First-principles data

compound; system; theory; remark; activation barrier (from the start of the path) [eV]; overall barrier (largest rise from any state to a later one, desorption included) [eV]
H-covered Ge(001)-2×1; reaction GeH3(g) + H* → GeH4(g) (abstraction by a radical) at a surface Ge atom, 2.56 nm² cell; r²SCAN+rVV10; "this method missed its lab check on barriers; no saddle was found; the barrier from the intact adsorbed state is unknown"; 0.00; 0.23